DFT results

formula	space group	system	method	H binding energy (one added atom) [eV]	volume occupied by a single inserted H atom [Å³]	difference in total cell magnetic moment (with minus without one interstitial H atom) [μ_B]
Bi$_3$Ac$_4$Po	Pm$\bar{3}$m, no. 221	point defect H$_{i}$	r2SCAN+rVV10	0.13	1.3	0.00